formula, case, functional, remark, result
Re on Ta's site in amorphous Ni50Ta50, mean over sites, RPBE on r2SCAN geometries, not checked against measurements; a learned potential made the glass; only 2 sites gave a value; sites were chosen for an easy hop of the host's atom, "E_b(solute–V_Ta), neighbouring pair, positive for attraction -0.50 eV; vacancy-mediated migration barrier into an adjacent Ta vacancy 0.83 eV"
Re substituted at the Ta position in non-crystalline TaB2, site-averaged, RPBE on r2SCAN geometries, not checked against measurements; a learned potential made the glass; sites were chosen for an easy hop of the host's atom, "E_b(solute–V_Ta), neighbouring pair, positive for attraction -0.02 eV; vacancy-mediated migration barrier into an adjacent Ta vacancy 1.54 eV; vacancy-hop activation energy relative to Ta self-diffusion (migration barrier difference minus binding energy) -0.28 eV"
Ir substituted at the Ta position in non-crystalline TaC, site-averaged, DFT-r2SCAN, not checked against measurements; a learned potential made the glass; some hops don't start from their lowest state; some hops differ from the host atom's; only 2 sites gave a value; sites were chosen for an easy hop of the host's atom, "E_b(solute–V_Ta), neighbouring pair, positive for attraction -0.32 eV; vacancy-hop activation energy relative to Ta self-diffusion (migration barrier difference minus binding energy) -0.61 eV"
In substituted at the Ta position in non-crystalline TaC, site-averaged, DFT-r2SCAN, not checked against measurements; a learned potential made the glass; some hops differ from the host atom's; sites were chosen for an easy hop of the host's atom, "E_b(solute–V_Ta), neighbouring pair, positive for attraction 0.72 eV"